Calculated properties

Formula, Case, Functional, Remark, TS energy relative to separated reactants [eV], Barrier height measured from the adsorbed state [eV], "Final-state energy with products adsorbed, relative to reactants at infinite separation [eV]"
a-SiO2 (4.1 OH/nm²), "reaction O-[C4H12NSi]* + MoO2Br2 → O-MoOBr2(O[C4H12NSi])* at a full inhibitor layer of bis(dimethylamino)dimethylsilane (bound by SiMe2(NMe2)2 + H* → SiC4H12N* + C2H7N; 2.1 per nm²), 1.45 nm² supercell", HSE06-D3(BJ)//r2SCAN+rVV10, not checked against measurements; one patch of a glass that a learned potential made; the slab has a lower form, 0.75, 1.56, -0.27